rhombohedral Sn2Zn5Se2Te5 (R3m, No. 160) by GGA-PBEsol → mean atomic volume 30.0 Å^3/atom